{"compound": "interstitial K in amorphous Nb2O5", "system": "q = +1, cell-to-cell mean", "method": "PBEsol on r²SCAN geometries", "remark": "not checked against measurements; a learned potential made the glass", "overall barrier to travel 10 Å from the most stable position [eV]": 2.20}
{"compound": "an extra Al atom in amorphous Ga2O3", "system": "charge +1, mean over cells", "method": "r²SCAN+rVV10 on r²SCAN geometries", "remark": "not checked against measurements; a learned potential made the glass; charge or spin leaves the guest in some cells; a lower path may be missing", "overall barrier to travel 10 Å from the most stable position [eV]": 3.45}
{"compound": "interstitial Al in amorphous Ta2O5", "system": "q = +3, cell-to-cell mean", "method": "PBEsol on r²SCAN geometries", "remark": "not checked against measurements; a learned potential made the glass; a lower path may be missing", "overall barrier to travel 10 Å from the most stable position [eV]": 2.65}
{"compound": "added Sb atom in a-SiN:H (H content 20 at.%)", "system": "q = 0, cell-to-cell mean", "method": "r²SCAN+rVV10 on r²SCAN geometries", "remark": "not checked against measurements; the glass is a bond-switching model; a lower path may be missing", "overall barrier to travel 10 Å from the most stable position [eV]": 3.94}
{"compound": "single Co impurity in porous organosilicate glass (SiCOH) with methyl groups numbering two-thirds of the Si atoms", "system": "q = 0, cell-to-cell mean", "method": "PBEsol on r²SCAN geometries", "remark": "not checked against measurements; the glass is a bond-switching model; a saddle is unconfirmed; a lower path may be missing; charge or spin leaves the guest in some cells; an electronic state is unsure", "overall barrier to travel 10 Å from the most stable position [eV]": 2.77}
{"compound": "added La atom in a-SiN:H (H content 20 at.%)", "system": "q = +1, cell-to-cell mean", "method": "r2SCAN", "remark": "not checked against measurements; the glass is a bond-switching model; a lower path may be missing; the guest binds to a flaw of the glass in some cells", "overall barrier to travel 10 Å from the most stable position [eV]": 5.26}
{"compound": "interstitial Ni in a-SiCN:H with 39 at.% H", "system": "q = 0, cell-to-cell mean", "method": "PBEsol on r²SCAN geometries", "remark": "not checked against measurements; the glass is a bond-switching model; a saddle is unconfirmed", "overall barrier to travel 10 Å from the most stable position [eV]": 1.39}
{"compound": "an extra Rh atom in amorphous HfSiO4", "system": "charge +1, mean over cells", "method": "DD-PBE0 on r²SCAN geometries", "remark": "not checked against measurements; a learned potential made the glass", "overall barrier to travel 10 Å from the most stable position [eV]": 1.19}
{"compound": "Na dissolved interstitially in a-Si:H with 10% H", "system": "q = +1, cell-to-cell mean", "method": "HSE06 on r²SCAN geometries", "remark": "not checked against measurements; a learned potential made the glass; a saddle is unconfirmed", "overall barrier to travel 10 Å from the most stable position [eV]": 1.90}
{"compound": "additional Al atom in BPSG containing three B and two P atoms for every 14 Si atoms", "system": "q = 0, cell-to-cell mean", "method": "r²SCAN+rVV10 on r²SCAN geometries", "remark": "not checked against measurements; the glass is a bond-switching model; charge or spin leaves the guest in some cells; a saddle is unconfirmed; a lower path may be missing", "overall barrier to travel 10 Å from the most stable position [eV]": 5.09}
{"compound": "interstitial Ir in amorphous HfSiO4", "system": "q = +1, cell-to-cell mean", "method": "DD-PBE0 on r²SCAN geometries", "remark": "not checked against measurements; a learned potential made the glass", "overall barrier to travel 10 Å from the most stable position [eV]": 2.45}
{"compound": "extra Ga atom in fluorosilicate glass (SiOF) with 7% F", "system": "q = +1, cell-to-cell mean", "method": "HSE06 on r²SCAN geometries", "remark": "not checked against measurements; the glass is a bond-switching model; a lower path may be missing", "overall barrier to travel 10 Å from the most stable position [eV]": 0.88}
{"compound": "an extra Pb atom in porous organosilicate glass (SiCOH) with two methyl groups to three Si", "system": "charge +1, mean over cells", "method": "r2SCAN", "remark": "not checked against measurements; the glass is a bond-switching model; a saddle is unconfirmed", "overall barrier to travel 10 Å from the most stable position [eV]": 0.76}
{"compound": "extra Ba atom in fluorosilicate glass (SiOF) with 7% F", "system": "q = +2, cell-to-cell mean", "method": "r²SCAN+rVV10 on r²SCAN geometries", "remark": "not checked against measurements; the glass is a bond-switching model", "overall barrier to travel 10 Å from the most stable position [eV]": 1.25}
{"compound": "an extra Li atom in amorphous Si4O5N2", "system": "charge 0, mean over cells", "method": "PBEsol on r²SCAN geometries", "remark": "not checked against measurements; a learned potential made the glass; charge or spin leaves the guest in some cells", "overall barrier to travel 10 Å from the most stable position [eV]": 1.21}
{"compound": "an extra Ag atom in amorphous SiO2", "system": "charge +1, mean over cells", "method": "r²SCAN+rVV10 on r²SCAN geometries", "remark": "the same calculation in r2SCAN missed its lab check; a learned potential made the glass", "overall barrier to travel 10 Å from the most stable position [eV]": 0.58}
{"compound": "an extra Li atom in amorphous Si2N2O", "system": "charge 0, mean over cells", "method": "HSE06 on r²SCAN geometries", "remark": "not checked against measurements; a learned potential made the glass; charge or spin leaves the guest in some cells; the guest binds to a flaw of the glass in some cells", "overall barrier to travel 10 Å from the most stable position [eV]": 1.46}
{"compound": "La dissolved interstitially in low-k organosilicate glass (SiCOH) with two CH3 groups for every three Si", "system": "q = +1, cell-to-cell mean", "method": "r2SCAN", "remark": "not checked against measurements; the glass is a bond-switching model; charge or spin leaves the guest in some cells; a saddle is unconfirmed; a lower path may be missing", "overall barrier to travel 10 Å from the most stable position [eV]": 3.73}
{"compound": "an extra Li atom in phosphosilicate glass with one P to eight Si", "system": "charge +1, mean over cells", "method": "r2SCAN", "remark": "not checked against measurements; the glass is a bond-switching model", "overall barrier to travel 10 Å from the most stable position [eV]": 0.86}
{"compound": "one additional Na atom in an amorphous SiO2 network carrying one OH group per six Si atoms", "system": "q = +1, cell-to-cell mean", "method": "PBEsol on r²SCAN geometries", "remark": "not checked against measurements; the glass is a bond-switching model", "overall barrier to travel 10 Å from the most stable position [eV]": 0.52}
{"compound": "additional Li atom dissolved in a-SiC:H (42% H)", "system": "q = +1, cell-to-cell mean", "method": "HSE06 on r²SCAN geometries", "remark": "not checked against measurements; the glass is a bond-switching model", "overall barrier to travel 10 Å from the most stable position [eV]": 0.57}
{"compound": "an extra In atom in amorphous SiOCN with 11% H", "system": "charge +1, mean over cells", "method": "r2SCAN", "remark": "not checked against measurements; the glass is a bond-switching model", "overall barrier to travel 10 Å from the most stable position [eV]": 1.26}
{"compound": "In atom dissolved interstitially in amorphous SiBCN with 8% H content", "system": "q = +1, cell-to-cell mean", "method": "r2SCAN", "remark": "not checked against measurements; the glass is a bond-switching model; the guest binds to a flaw of the glass in some cells", "overall barrier to travel 10 Å from the most stable position [eV]": 1.79}
{"compound": "Ir dissolved interstitially in low-k organosilicate glass (SiCOH) with two CH3 groups for every three Si", "system": "q = 0, cell-to-cell mean", "method": "HSE06 on r²SCAN geometries", "remark": "not checked against measurements; the glass is a bond-switching model; a saddle is unconfirmed; a lower path may be missing", "overall barrier to travel 10 Å from the most stable position [eV]": 2.30}
{"compound": "an extra Mo atom in amorphous Ta2O5", "system": "charge +5, mean over cells", "method": "r2SCAN", "remark": "not checked against measurements; a learned potential made the glass; a saddle is unconfirmed; a lower path may be missing", "overall barrier to travel 10 Å from the most stable position [eV]": 3.89}
{"compound": "additional Ga atom in phosphosilicate glass (PSG) containing one P atom for every eight Si atoms", "system": "q = +1, cell-to-cell mean", "method": "DD-PBE0 on r²SCAN geometries", "remark": "not checked against measurements; the glass is a bond-switching model", "overall barrier to travel 10 Å from the most stable position [eV]": 1.11}
{"compound": "Sb dissolved interstitially in low-k organosilicate glass (SiCOH) with two CH3 groups for every three Si", "system": "q = 0, cell-to-cell mean", "method": "HSE06 on r²SCAN geometries", "remark": "not checked against measurements; the glass is a bond-switching model", "overall barrier to travel 10 Å from the most stable position [eV]": 2.10}
{"compound": "interstitial Ru in amorphous Y2Si2O7", "system": "q = +2, cell-to-cell mean", "method": "DD-PBE0 on r²SCAN geometries", "remark": "not checked against measurements; a learned potential made the glass", "overall barrier to travel 10 Å from the most stable position [eV]": 3.31}
{"compound": "an extra Mo atom in organosilicate glass (SiCOH) with two methyl groups to three Si", "system": "charge 0, mean over cells", "method": "DD-PBE0 on r²SCAN geometries", "remark": "not checked against measurements; the glass is a bond-switching model; a saddle is unconfirmed; an electronic state is unsure", "overall barrier to travel 10 Å from the most stable position [eV]": 2.28}
{"compound": "one extra Cu atom in carbon-doped silicon oxide (SiCOH) with a 1:3 methyl-to-Si ratio", "system": "q = +1, cell-to-cell mean", "method": "DD-PBE0 on r²SCAN geometries", "remark": "not checked against measurements; the glass is a bond-switching model", "overall barrier to travel 10 Å from the most stable position [eV]": 0.72}
{"compound": "interstitial Cu in amorphous Al2SiO5", "system": "q = +1, cell-to-cell mean", "method": "HSE06 on r²SCAN geometries", "remark": "not checked against measurements; a learned potential made the glass", "overall barrier to travel 10 Å from the most stable position [eV]": 1.34}
{"compound": "extra aluminum atom in amorphous SiOₓ where x = 1.75", "system": "q = 0, cell-to-cell mean", "method": "DD-PBE0 on r²SCAN geometries", "remark": "not checked against measurements; the glass is a bond-switching model", "overall barrier to travel 10 Å from the most stable position [eV]": 2.46}